DFT results

At the DFT (PBEsol) level, substitutional Pb on the Mg site (site 1 of 2) in hexagonal LaMg2 (space group P6_3/mmc, no. 194) (substitution level 1/24) shows a near-Fermi-level density of states (DOS, window half-width ≈ 0.4 eV) of 1.068 states/eV per atom. According to PET-OMat-S (machine-learned potential), orthorhombic Ni5Si (010) (space group Cmmm, no. 65) (film 15.3 angstroms in thickness) has a γ_surf of 2.37 J/m². At the hybrid DFT (HSE06) level, CdSe (space group R3m) shows a computed widest band gap in the vicinity of the Fermi level of 1.571 eV and a computed gap between the highest occupied and lowest unoccupied levels of 1.571 eV. In experiments on CdSe (phase not stated), the band gap is 1.74 eV (bulk, direct). According to hybrid DFT (HSE06), substitutional Cl on the O site (site 3 of 4) in shortite C3Ca2Na2O9 (5.56% Cl-doped) has an a-axis lattice constant of 5.040 angstrom, a unit-cell edge length b of 11.04 angstrom, a c of 7.075 angstrom, an average distance from the dopant atom to the nearest neighboring atom of 2.726 angstrom and a change in cell volume per atom of 0.748 %. At the DFT (r2SCAN) level, VRu3Si2 (space group P4/mmm) (remark: doubtful) shows a highest spin magnetic moment among all atomic sites of 1.135 μB. At the TPSS level, FrKScAgCl6 (space group F-43m) shows a computed electronic band gap of 3.39 eV. At the DFT (r2SCAN) level, a neutral Br-on-I antisite in tetragonal Ag4Br3I (space group I-42m, no. 121) (simulation box of 32 atoms) shows a mean outward displacement of first-shell atoms from the defect site of -0.091 angstrom and a largest host-atom relaxation distance of 0.106 angstrom. At the DFT (r2SCAN) level, substitutional Ga on the B site in orthorhombic BPd2 (space group Pnnm, no. 58) (substitution level 1/8) shows an a-axis lattice constant of 4.654 angstrom, a unit-cell edge length b of 5.319 angstrom, a c of 3.210 angstrom, an average of the 6 shortest interatomic distances from the doping site of 2.385 angstrom and a change in cell volume per atom of 4.406 %.